Task: estimate the BEEF-vdW result for Nb5CuSn3 intermetallic (#193).
Answer: total magnetic moment per atom 0.00 μ_B/atom

Q: What does r2SCAN+rVV10 give for pyrochroite manganous hydroxide (#164)?
A: The maximum local magnetic moment is 4.25 μ_B, the saturation magnetic polarisation Js is 0.00 T and the energy of the lowest non-ferromagnetic order relative to the ferromagnetic state is -8 meV per magnetic atom.
In experiments on Mn(OH)2 (P-3m1), the ordered moment is 4.9 μB (trigonal, for Mn, 4.2 K).

Task: estimate the Quantum ESPRESSO (PBE) result for 10 µm of 4H-C, doped to 1e16 cm⁻³.
Answer: reverse breakdown voltage 2120 V, electron drift velocity at the breakdown field 1.34 10⁷ cm/s and hole ionisation threshold energy 6.50 eV

Q: What does r2SCAN+rVV10 give for AgPb4O4Cl (#85)?
A: The mass density is 8.27 g/cm³, the energy above the lowest-energy combination of other phases is 11 meV atom⁻¹ and the E_coh is 3.99 eV/atom.